Computed values

Crystal  Symmetry  Method  Magnetic moment per atom [μB per atom]
hexagonal LiCu  No. 187  r2SCAN  0.00
rhombohedral TiTaNb₂C₂N₂  No. 166  r2SCAN  0.00
trigonal ScCuZnP₂  No. 156  HSE06  0.00
rhombohedral Lu₃Se₄  No. 166  r2SCAN+rVV10  0.00
orthorhombic Sr₂Bi₄Ti₅O₁₈  No. 41  r2SCAN+rVV10  0.00
C14 MoBe2  P63/mmc  PBEsol  0.00
hexagonal LiMgTa₂O₄F  No. 188  r2SCAN  0.00
tetragonal Hf₇TiO₁₆  No. 115  r2SCAN  0.00